Compound & Symmetry & Case & Theory & Remark & Result \\
\hline
CoNi3Cu2Sn2 & Fmmm & at 6 GPa & r2SCAN & - & longest Ni–X distance (X = first-shell neighbor) 2.666 angstrom; relative volume change -3.162 % \\
Bi₂Pd₈PtNi & C2/m, #12 & at p = 4.5 GPa & r2SCAN & - & longest Ni–X distance (X = first-shell neighbor) 2.820 angstrom; relative volume change -2.572 % \\
Ni₂W & Immm, #71 & - & r2SCAN & - & longest Ni–X distance (X = first-shell neighbor) 2.632 angstrom \\
Al₄Ni₂TaTi & Pmm2, #25 & [001] axis strained uniaxially by -1% & r2SCAN & - & longest Ni–X distance (X = first-shell neighbor) 2.906 angstrom; average Poisson strain 0.298 % \\
Nb8Ni3Ru & C2/m & -2% biaxial strain in the (001) plane & r2SCAN & - & longest Ni–X distance (X = first-shell neighbor) 2.833 angstrom; strain perpendicular to the (001) plane 2.247 % \\
Cu₂NiSc₃ & Cmmm, #65 & at p = 4 GPa & r2SCAN & - & longest Ni–X distance (X = first-shell neighbor) 2.747 angstrom; relative volume change -3.579 % \\
wolframite nickel tungstate & - & +0.75% equibiaxial strain in (010) & HSE06 & not the ground state & longest Ni–X distance (X = first-shell neighbor) 2.093 angstrom; strain perpendicular to the (010) plane -0.671 % \\
NiNb₄ & Fmmm, #69 & at p = 8 GPa & r2SCAN & - & longest Ni–X distance (X = first-shell neighbor) 2.865 angstrom; relative volume change -3.986 % \\
Ni5Al3 & Cmmm & +2% biaxial strain in the (100) plane & r2SCAN & - & longest Ni–X distance (X = first-shell neighbor) 2.853 angstrom; strain perpendicular to the (100) plane -3.084 % \\
Ni₂Ti & Cmcm, #63 & [010] axis strained uniaxially by +1% & r2SCAN & - & longest Ni–X distance (X = first-shell neighbor) 2.780 angstrom; average Poisson strain -0.344 % \\
NiCu₃La₆ & Amm2, #38 & [010] axis strained uniaxially by -0.5% & r2SCAN & - & longest Ni–X distance (X = first-shell neighbor) 3.160 angstrom; average Poisson strain 0.177 % \\
Pt2Mo-type Ni₂V & Immm, #71 & -0.8% equibiaxial strain in (001) & r2SCAN & - & longest Ni–X distance (X = first-shell neighbor) 2.545 angstrom; strain perpendicular to the (001) plane 0.587 % \\
Ag₃CuNi & Cm, #8 & at p = 4 GPa & r2SCAN & - & longest Ni–X distance (X = first-shell neighbor) 2.786 angstrom; relative volume change -2.852 % \\
Co4Ni & Immm & - & r2SCAN & - & longest Ni–X distance (X = first-shell neighbor) 2.482 angstrom \\
Mg3Y6Cu2Ni & Cmmm & -1% biaxial strain in the (010) plane & r2SCAN & - & longest Ni–X distance (X = first-shell neighbor) 2.944 angstrom; strain perpendicular to the (010) plane 0.921 % \\
NiMnO₂ & Cmmm, #65 & - & PBEsol & - & longest Ni–X distance (X = first-shell neighbor) 2.183 angstrom \\
AlCuNi & Cmcm, #63 & +2.4% equibiaxial strain in (010) & r2SCAN & - & longest Ni–X distance (X = first-shell neighbor) 3.140 angstrom; strain perpendicular to the (010) plane -1.958 % \\
NiCo₂Si₃P₆ & C2, #5 & -1.2% equibiaxial strain in (010) & r2SCAN & - & longest Ni–X distance (X = first-shell neighbor) 2.174 angstrom; strain perpendicular to the (010) plane 1.608 % \\
Ni₂Sc₂Si & Immm, #71 & - & r2SCAN & - & longest Ni–X distance (X = first-shell neighbor) 2.770 angstrom \\
Sc2Ni2Ge & Immm & - & r2SCAN & - & longest Ni–X distance (X = first-shell neighbor) 2.792 angstrom \\